DFT results

Within DD-RSH-CAM, Er substituting for B in hexagonal BN is found to have a shortest Er–N separation, defect charge -1 of 2.09 Å and a displacement of Er from the lattice site in charge state -1 of 1.07 Å.
the gas-phase ion-pair formation e⁻ + TaCl(OMe) → TaCl⁻ + OCH3⁺ (rearranged) + e⁻ was studied in PBE0-D3(BJ)//ωB97X-D3(BJ) (remark: not checked against measurements; a ground state's spin is unsure), where its thermochemical onset at 0 K equals 11.49 eV.
anatase TiO2 (100) (bulk I41/amd, free-standing slab, 8 cation layers) (2×1 slab model with a 72 Å² cross section, 10 H2O added to each of its two faces) was studied in r²SCAN+rVV10 (remark: not checked against measurements; some molecules are loosely bound and turn easily; sensitive to the arrangement of H), where its absolute value of the vacuum-level discontinuity across the film equals 0.00 eV and its IP − IP_bare (each from the bulk valence band edge and averaged over both faces) equals -1.03 eV.
Within r²SCAN, 3C-SiC (F-43m) with B on 3.7% of the Si sites (1.8×10²¹ cm⁻³) (periodic array of neutral dopants, at the undoped r2SCAN lattice, site symmetry -43m) (remark: not checked against measurements) is found to have a mean radius R1 of the first coordination shell of B of 1.776 Å, a shift of B away from its nominal lattice site of 0.00 Å and a mean undoped-host bond length at the substitution site of 1.887 Å.
the reaction CCHCHCO* → CHCHC* + CO* on Ni(111) was studied in harmonic transition-state theory on rev-vdW-DF2 (remark: this method missed its lab check on barriers), where its log10(kf/s⁻¹) at 200 °C equals 8.0, its log10(kf/s⁻¹) at 300 °C equals 8.9, its log10(kf/s⁻¹) at 400 °C equals 9.5 and its log₁₀(k_−1/s⁻¹), reverse step, per site with θ = 1 for each reacting adsorbate, T = 300 °C equals 2.3.
gaseous SiFCl2Br (name: bromodichlorofluorosilane) was studied in ωB97X-D3(BJ), where its net atomic charge of silicon in the Hirshfeld scheme equals 0.39 e, its net atomic charge of fluorine in the Hirshfeld scheme equals -0.18 e, its Hirshfeld net atomic charge on each chlorine equals -0.08 e and its net atomic charge of bromine in the Hirshfeld scheme equals -0.06 e.
Within r²SCAN+rVV10, wurtzite AlN with Ca on 16.7% of the cation sites and Si on 16.7% of the cation sites ((0001) film at -3% biaxial strain, one quasi-random Al32Ca8Si8N48 cell) (remark: not checked against measurements) is found to have a κ⊥ (static, perpendicular to c, fixed strain) of 8.65 and a static dielectric constant parallel to c at constant strain, ε∥^S of 10.85.
pseudomorphic Ni/Pt(100) (3 atomic layers) was studied in r²SCAN+rVV10, where its work function Φ equals 4.60 eV, its shortest bond from the contact layer to a substrate Pt atom equals 2.57 Å, its average Bader charge of the first-layer atoms equals 0.23 e, its absolute value of the Hirshfeld-projected spin moment per atom, top layer equals 0.87 μB and its d-band center of the top layer relative to the Fermi level equals -1.54 eV.
Within r²SCAN, a free-standing 0.42 nm thick (110) film of Al [Fm-3m] (3 atomic layers) is found to have a relaxed interlayer spacing d_1,2 (layers numbered from the top) of 1.395 Å and a relaxed interlayer spacing d_2,3 (layers numbered from the top) of 1.395 Å.
Within optB88-vdW//rev-vdW-DF2, the reaction Ru(acac)* + H* → Ru* + Hacac* on Ru/Si-terminated CsCl-type RuSi(110) (Hacac: acetylacetone (enol), acac: acetylacetonate) (remark: this method puts whole depositions too far uphill) is found to have a surface reaction energy ΔE, each adsorbate in its own cell of 0.86 eV.
Within rev-vdW-DF2, a 5-atom Cu cluster on Si(100)-(2×1), with one NH2 and one H on each dimer, and every NH2 on the same side of the row (lowest form found, unreacted with the surface) (remark: the same calculation in r2SCAN+rVV10 missed its lab check; may include a change of the surface itself; an atom lies within the surface; rests on an intact structure that is metastable against reacting with the surface) is found to have an E_form per atom (vs. bulk metal) of 1.03 eV, an energy released per atom on forming the adsorbed cluster from free gas-phase atoms (positive if exothermic) of 2.57 eV and an E_frag (3 + 2 atoms, fragments adsorbed) of 0.70 eV.
A Si atom (bonded to 2 O at 1.59 to 1.69 Å and 2 N at 1.66 to 1.77 Å; 1.6 Å into the amorphous Si3N4 from the interface) in a stack of a-Al2O3-coated a-Si3N4 was studied in r²SCAN ΔSCF on HSE06 geometries (remark: atoms' shifts narrowly missed their lab check; one small model of the interface; the frozen core made Si's shifts 12% too large in test molecules), where its Si 2p BE shift (reference: mean peak position inside the amorphous Si3N4 film) equals 0.71 eV.